Calculated properties

monoclinic Ca₂Ti₃O₈ (space group C2/m, no. 12) / PET-OMat-S+D3(BJ) (machine-learned potential) / maximum phonon frequency at Γ (simulation cell): 682.3 cm^-1
cubic Ca₃MgF₈ (space group Pm-3m, no. 221) / PBEsol / maximum phonon frequency at Γ (simulation cell): 416.1 cm^-1
trigonal CsTlTiF₆ (space group P3m1, no. 156) / PBEsol / maximum phonon frequency at Γ (simulation cell): 579.7 cm^-1 / shear modulus (VRH average): 7.87 GPa / aggregate Young's modulus Y (VRH): 19.15 GPa
icosahedral boron arsenide (B₆As) / PBEsol / maximum phonon frequency at Γ (simulation cell): 1018 cm^-1
monoclinic Sc₄InAlBN₇ (space group Cm, no. 8) / PET-OMAD-S (machine-learned potential) / maximum phonon frequency at Γ (simulation cell): 1163 cm^-1
monoclinic ordered Hf₀.₅Ti₀.₅O₂ (space group P2/c, no. 13) / PBE / maximum phonon frequency at Γ (simulation cell): 790.5 cm^-1
orthorhombic Sc₃BiO₄Se₂ (space group Amm2, no. 38) / SevenNet-0 (machine-learned potential) / maximum phonon frequency at Γ (simulation cell): 590.1 cm^-1
orthorhombic YAl₂InN₄ (space group Cmmm, no. 65) / PBE / maximum phonon frequency at Γ (simulation cell): 694.0 cm^-1
cubic Ag₂S (disilver sulfide) (space group Pn-3m, no. 224) / r²SCAN+D3(BJ)-ATM / maximum phonon frequency at Γ (simulation cell): 378.3 cm^-1
C-type lutetium disilicate / PBEsol / maximum phonon frequency at Γ (simulation cell): 1088 cm^-1
monoclinic ordered K₀.₅Rb₁.₅Pd₃Te₄ (space group C2, no. 5) / MACE-MPA-0 (machine-learned potential) / maximum phonon frequency at Γ (simulation cell): 186.7 cm^-1 / mixing energy relative to Rb₂Pd₃Te₄ and K₂Pd₃Te₄ in the Fddd structure: 0.748 meV per atom
tetragonal ordered Si₀.₇₅Ge₀.₂₅ (space group P-4m2, no. 115) / Tersoff (force field) / maximum phonon frequency at Γ (simulation cell): 517.9 cm^-1 / mixing enthalpy (reference states: Si and Ge, both in space group Fd-3m): 5.782 meV per atom